Calculated properties

crystal  space group  system  theory  remark  electron work function [eV]
Pt7Ga2Sn  I4/mmm, #139  (100) surface, 4.0 Å thick  DFT (r2SCAN)  -  5.12
Zr2S3  C2/m  (010) surface, 10.7 Å film  DFT (r2SCAN)  -  4.05
Fe2Si  P4/mmm  (101) surface, 10.5 Å film  BEEF-vdW  -  4.63
TiRuIrAl  -  (110) film, ca. 11 Å thick  hybrid DFT (HSE06)  doubtful  4.48